Computed values

Within TASK on r²SCAN geometries, Lu-doped In$_{2}$O$_{3}$ (Ia-3, 6.25% of In sites substituted, 1.9×10²¹ cm⁻³) (periodically repeated neutral dopants, site with 6 O neighbors and point symmetry 2, r2SCAN lattice constants of the pristine host, no SOC) (remark: not checked against measurements) is found to have a computed undoped host band gap of 2.665 eV.
C-doped SiGe (F-43m, 3.7×10²⁰ cm⁻³, 1.56% of Si sites substituted) (ordered alloy, periodically repeated neutral dopants, lattice constants fixed at the undoped r2SCAN values, no SOC) was studied in DFT-r2SCAN (remark: not checked against measurements), where its computed undoped host band gap equals 0.774 eV.